Computed values

non-crystalline HfO2 carrying 6.7 OH per nm² of surface, surface O atom (bonded to 3 Hf; 3.9 Å below the adsorbate-free surface's top heavy atom) beside intact adsorbed Hf(NMe2)4, at a coverage of 0.84/nm²; r2SCAN+rVV10 (remark: one small patch, and a learned potential made the glass; at best metastable, as a reacted form is lower; a bond of the surface opens); shortest O-Hf bond distance 1.99 Å; largest bonded O–Hf distance 2.17 Å